At the r2SCAN+rVV10 level, the LiCl(100) (Fm$\bar{3}$m)/ZnO(10$\bar{1}$0) (P6$_3$mc) interface shows a work per unit area to separate the interface into two free surfaces of 0.700 J m⁻², a shortest nearest-neighbor distance across the interface of 1.91 Å and an interfacial dipole of -0.253 eV.